Simulation summary

## CdBeTe₂ in Pmc2₁, no. 26
r²SCAN+rVV10 results
volume: 28 Å³ per atom

## ErCuSi in P63/mmc
hybrid DFT (HSE06) results
remark: 4f levels left out
calculated band gap: 0.0 eV

## Zr₄AgZn₃ in P4/mmm, no. 123
DFT (r2SCAN) results
plasma frequency: 3.13 eV
rms Fermi velocity: 2.60 ×10⁵ m/s
resistivity times mean free path: 14.7 ×10⁻¹⁶ Ω m²
lowest plasma frequency: 3.00 eV
highest plasma frequency: 3.19 eV
resistivity times mean free path along best axis: 13.6 ×10⁻¹⁶ Ω m²

## RbCaPSe4 in P21/m
r²SCAN+rVV10 results
distance to the next valence band: 0.04 eV

## Ra₃SrCa₂Mo₂O₁₂ in P-4m2, no. 115
DFT (r2SCAN) results
mean Bader charge (Ra): 1.63 e
mean Bader charge (Sr): 1.68 e
mean Bader charge (Ca): 1.57 e
mean Bader charge (Mo): 2.87 e
mean Bader charge (O): -1.29 e

## Al₂B₂₄C in Pnn2, no. 34
DFT (r2SCAN) results
field gradient Vzz (C): 0.71 ×10²¹ V/m²
field gradient's asymmetry (C): 0.38

## LaCuSnS₃ in P2₁/m, no. 11
DFT (r2SCAN) results
mean Bader charge (La): 1.86 e
mean Bader charge (Cu): 0.44 e
mean Bader charge (Sn): 1.11 e
mean Bader charge (S): -1.14 e

## SbSe₆IF₆ in P2/c, no. 13
r²SCAN+rVV10 results
electron density of states mass: 2.8 m_e
effective density of conduction states at 300 K: 1.2e+20 per cm³
distance to the next conduction band: 0.28 eV
hole mass: 3.8 m_e
hole density of states mass: 5.8 m_e
effective density of valence states at 300 K: 3.5e+20 per cm³

## CaIr2Si in I41/amd
DFT (r2SCAN) results
field gradient Vzz (Ca): -1.42 ×10²¹ V/m²
field gradient's asymmetry (Ca): 0.65
quadrupole coupling size (Ca): 1.40 MHz
highest NQR line (Ca): 0.286 MHz
field gradient Vzz (Si): -2.10 ×10²¹ V/m²
field gradient's asymmetry (Si): 0.15

## Rh₂AgB in P-3m1, no. 164
DFT (r2SCAN) results
states at the Fermi level per eV per atom of its element (Rh 4d): 0.71
states at the Fermi level per eV per atom of its element (Ag 4d): 0.071
states at the Fermi level per eV per atom of its element (B 2p): 0.077

## MgPdP in P-62m, no. 189
DFT (r2SCAN) results
reflectance (450 nm): 38 %
reflectance (550 nm): 29 %
reflectance (633 nm): 21 %
reflectance (650 nm): 21 %

## Na2Ag2CaBr6 in C2/m
hybrid DFT (HSE06) results
calculated least direct gap: 4.17 eV
calculated band gap with spin-orbit coupling: 3.95 eV

## Zr₂FeRu in Fm-3m, no. 225
DFT (r2SCAN) results
remark: metallic, and in good metals electrons carry most of the heat
bulk over shear modulus: 2.45
longitudinal sound speed: 5.45 km/s
transverse sound speed: 2.81 km/s
mean sound speed: 3.14 km/s
Debye temperature: 365 K
minimum lattice thermal conductivity: 0.94 W/(m K)

## LiTlPuCl₅ in C2/c, no. 15
r²SCAN+U results
energy of formation: -2.0 eV per atom

## AgFe(SO₄)₂ in C2/m, no. 12
r²SCAN+U results
bulk modulus: 48 GPa

## Ti3Pt4Al in Pmma
DFT (r2SCAN) results
energy of formation: -1.0 eV per atom

## Zn₃Fe₄Mo₆O₂₄ in P-1, no. 2
r²SCAN+U results
mean Bader basin volume (Zn): 10.3 Å³
mean Bader basin volume (Fe): 9.6 Å³
mean Bader basin volume (Mo): 11.2 Å³
mean Bader basin volume (O): 15.3 Å³

## Bi₂Fe₂Al₂O₉ in Pbam, no. 55
r²SCAN+U results
bulk over shear modulus: 1.67
longitudinal sound speed: 5.42 km/s
transverse sound speed: 3.12 km/s
mean sound speed: 3.47 km/s
Debye temperature: 439 K
minimum lattice thermal conductivity: 1.2 W/(m K)

## C14H10Hg2S2 in P-1
r²SCAN+rVV10 results
mean Bader basin volume (Hg): 26.9 Å³
mean Bader basin volume (C): 12.1 Å³
mean Bader basin volume (H): 6.3 Å³
mean Bader basin volume (S): 23.8 Å³

## LaCo₃Ga₂ in P6/mmm, no. 191
DFT (r2SCAN) results
quadrupole coupling size (Co): 49.1 MHz
highest NQR line (Co): 9.50 MHz
field gradient Vzz (Ga): -5.56 ×10²¹ V/m²
field gradient's asymmetry (Ga): 0.00
quadrupole coupling size (Ga): 23.0 MHz
highest NQR line (Ga): 11.5 MHz

## NbVMn in Imma, no. 74
DFT (r2SCAN) results
mean Bader charge (Nb): 0.61 e
mean Bader charge (V): 0.21 e
mean Bader charge (Mn): -0.82 e

## Sc₆Au₂CO in Fm-3m, no. 225
DFT (r2SCAN) results
mean Bader charge (Sc): 1.58 e
mean Bader charge (Au): -2.80 e
mean Bader charge (C): -2.32 e
mean Bader charge (O): -1.56 e

## Na₈As₂Te in Immm, no. 71
r²SCAN+rVV10 shifted to the HSE06 gap results
refractive index at 589 nm (along a): 2.84
refractive index at 589 nm (along b): 3.00
refractive index at 589 nm (along c): 2.96

## Sc₃Pd₂CuIn₃ in P-62m, no. 189
DFT (r2SCAN) results
quadrupole coupling size (Pd): 210 MHz
highest NQR line (Pd): 63.1 MHz
field gradient Vzz (Cu): 3.79 ×10²¹ V/m²
field gradient's asymmetry (Cu): 0.00
quadrupole coupling size (Cu): 20.2 MHz
highest NQR line (Cu): 10.1 MHz

## ReF5 in C2/c
r²SCAN+rVV10 results
energy above hull: 18 meV/atom
cohesive energy: 4.38 eV/atom
density: 6.00 g/cm³
formation energy with spin-orbit coupling: -2.295 eV/atom

## orthorhombic perovskite MgTiO₃ in Pnma, no. 62
DFT (r2SCAN) results
elastic constant (C11): 413 GPa
elastic constant (C12): 112 GPa
elastic constant (C13): 136 GPa
elastic constant (C22): 375 GPa
elastic constant (C23): 100 GPa
elastic constant (C33): 333 GPa

## Ba₂AcNbO₆ in R-3, no. 148
r²SCAN shifted to the HSE06 gap results
onset of direct absorption at 1 per μm: 5.01 eV
calculated onset above band gap: 0.28 eV
onset of direct absorption at 10 per μm: 5.52 eV
direct absorption at 589 nm: 0.00 per μm
efficiency of an ideal solar cell 0.5 μm thick by direct absorption: 0.0 %

## W2RuB2 in Pnnm
DFT (r2SCAN) results
mean Bader charge (W): 0.91 e
mean Bader charge (Ru): -0.39 e
mean Bader charge (B): -0.71 e

## LiTl₃U₃S₈ in R-3m, no. 166
r²SCAN+rVV10 shifted to the HSE06 gap results
refractive index at 589 nm (across c): 3.32
refractive index at 589 nm (along c): 2.50

## RbSnSb in R3m
r²SCAN+rVV10 results
electron mass (in the ab plane): 0.21 m_e
electron mass (along c): 0.45 m_e

## Ruddlesden–Popper Sr₄Ru₃O₁₀ in Cmce, no. 64
DFT (r2SCAN) results
reflectance (450 nm): 21 %
reflectance (550 nm): 15 %
reflectance (633 nm): 17 %
reflectance (650 nm): 17 %

## ordered Hf₀.₁₈₇₅Zr₀.₈₁₂₅ in Amm2, no. 38
DFT (r2SCAN) results
calculated band gap: 0.0 eV